orthorhombic TaVPt2 (No. 65) was studied in r²SCAN, where its mean Bader atomic volume of tantalum equals 13.2 Å3, its mean Bader atomic volume of vanadium equals 10.3 Å3 and its mean Bader atomic volume of platinum equals 19.0 Å3.
trigonal CsTlW2O8 (No. 164) was studied in r²SCAN, where its Vzz(Cs) equals -4.95 ×10²¹ V/m², its EFG asymmetry parameter η at the Cs site equals 0.00, its magnitude of e²qQ/h at the Cs site equals 0.411 MHz, its position of the highest-frequency peak in the cesium NQR spectrum equals 0.088 MHz, its Vzz(Tl) equals -4.66 ×10²¹ V/m² and its EFG asymmetry parameter η at the Tl site equals 0.00.
tetragonal Rb5Te3 (No. 87) was studied in HSE, where its calculated E_gap equals 1.1 eV.
cubic BaLaMg4 (No. 216) was studied in r²SCAN, where its rigidity modulus equals 17.2 GPa, its Young's modulus E equals 43.2 GPa, its negative ratio of transverse to axial strain equals 0.26, its ρ_calc equals 3.34 g/cm3, its bulk modulus equals 29.5 GPa and its universal elastic anisotropy index equals 0.06.
Within r²SCAN+rVV10 shifted to the HSE06 gap, monoclinic C6H13Cl2NO5 (No. 4) is found to have a zero-frequency electronic refractive index of 1.61, an ion-clamped dielectric constant of 2.59, a n(589 nm) of 1.62, a birefringence Δn at long wavelengths of 0.052, a 589 nm birefringence of 0.056 and a νd of 62.
Within HSE, tetragonal MgZnMn4S8 (No. 119) is found to have a calculated E_gap of 0.0 eV.
NaTiO(AsO4) (P21/c) was studied in r²SCAN, where its elastic constant C44 equals 41.6 GPa, its elastic constant C55 equals 67.4 GPa, its elastic constant C66 equals 50.2 GPa, its elastic constant C15 equals 21.7 GPa, its elastic constant C25 equals 12.2 GPa and its elastic constant C35 equals 5.2 GPa.
monoclinic NaY(PO4)F (No. 12) was studied in r²SCAN, where its electron DOS mass mde equals 0.53 m0, its effective density of states in the conduction band at 300 K equals 9.6e+18 cm^-3, its energy distance from the lowest conduction band to the next equals 0.65 eV, its effective mass of a hole (m*h) equals 7.8 m0, its hole DOS effective mass equals 13 m0 and its effective density of states in the valence band at 300 K equals 1.1e+21 cm^-3.
Within r²SCAN shifted to the HSE06 gap, orthorhombic AcBO3 (No. 62) is found to have a zero-frequency electronic refractive index of 1.80, an ion-clamped dielectric constant of 3.25, a n(589 nm) of 1.82, a birefringence Δn at long wavelengths of 0.065, a 589 nm birefringence of 0.068 and a νd of 64.
triclinic C15H10BBrF2N2 (No. 2) was studied in r²SCAN + spin-orbit coupling, where its valence-band spin splitting equals 0.00 meV, its linear-in-k valence-band spin-splitting parameter equals 0.00 eV Å, its CB spin splitting equals 0.00 meV and its spin-splitting parameter α of the conduction band equals 0.00 eV Å.
monoclinic Y2Nb4Al3N3 (No. 15) was studied in r²SCAN, where its Y 4d projected DOS at the Fermi level (states/eV per Y atom) equals 0.57, its Nb 4d projected DOS at the Fermi level (states/eV per Nb atom) equals 0.80, its Al 3p projected DOS at the Fermi level (states/eV per Al atom) equals 0.18 and its N 2p projected DOS at the Fermi level (states/eV per N atom) equals 0.098.
Within r²SCAN, tetragonal Sc2CrZnC (No. 123) is found to have a formation enthalpy of -0.4 eV per atom.
KSbF6 (Ia-3) was studied in r²SCAN, where its formation enthalpy equals -2.8 eV per atom.
Within r²SCAN, tetragonal LiCaSnN (No. 107) is found to have an imaginary dielectric function ε2 (interband only) at 0.5 eV of 17, an imaginary dielectric function ε2 (interband only) at 0.75 eV of 14, an imaginary dielectric function ε2 (interband only) at 1 eV of 11, an imaginary dielectric function ε2 (interband only) at 1.25 eV of 5.2, an imaginary dielectric function ε2 (interband only) at 1.5 eV of 3.2 and an imaginary dielectric function ε2 (interband only) at 2 eV of 2.5.
Within r²SCAN+rVV10, BaSrS2 (R3m) is found to have an effective mass of electrons in the (001) plane of 0.59 m0 and a me* along c of 0.63 m0.
monoclinic V4W5Mo (No. 12) was studied in r²SCAN, where its mean Bader atomic volume of vanadium equals 10.9 Å3, its mean Bader atomic volume of tungsten equals 17.7 Å3 and its mean Bader atomic volume of molybdenum equals 16.3 Å3.
ScRhIrZn (F-43m) was studied in r²SCAN, where its wavelength of the reflectance dip equals 430 nm and its dip reflectance equals 37 %.
monoclinic Ba2EuAlO5 (No. 4) was studied in r²SCAN, where its distance between the nearest aluminum and oxygen atoms equals 1.76 angstrom, its distance between the nearest europium and oxygen atoms equals 2.22 angstrom and its distance between the nearest barium and oxygen atoms equals 2.62 angstrom.
triclinic C20H14F4O4 (No. 2) was studied in r²SCAN+rVV10, where its average Bader charge of C equals 0.31 e, its average Bader charge of H equals 0.10 e, its average Bader charge of O equals -1.18 e and its average Bader charge of F equals -0.69 e.
Within r²SCAN, orthorhombic La7Pt2In2 (No. 44) is found to have an average Bader charge of La of 1.06 e, an average Bader charge of Pt of -2.14 e and an average Bader charge of In of -1.56 e.
tetragonal SrIr4Ga2Ge4 (No. 121) was studied in r²SCAN shifted to the HSE06 gap, where its no(589 nm) equals 4.53 and its refractive index along the c axis at 589 nm equals 4.33.
Within r²SCAN, orthorhombic Na2Se3 (sodium triselenide) (No. 62) is found to have an electron DOS mass mde of 2.2 m0, an effective density of states in the conduction band at 300 K of 8.1e+19 cm^-3, an energy distance from the lowest conduction band to the next of 0.00 eV, an effective mass of a hole (m*h) of 1.8 m0, a hole DOS effective mass of 2.6 m0 and an effective density of states in the valence band at 300 K of 1e+20 cm^-3.
rhombohedral Sc8PSe4S3 (No. 166) was studied in r²SCAN, where its optical absorption per unit volume of a small spherical particle in water between 400 and 700 nm equals 30 μm²/μm³ and its optical absorption per unit volume of a small spherical particle in water between 700 and 1350 nm equals 9.5 μm²/μm³.
hexagonal Mg3(BO3)F3 (No. 176) was studied in r²SCAN, where its elastic constant C11 equals 243 GPa, its elastic constant C12 equals 71.8 GPa, its elastic constant C13 equals 58.9 GPa, its elastic constant C33 equals 196 GPa and its elastic constant C44 equals 49.1 GPa.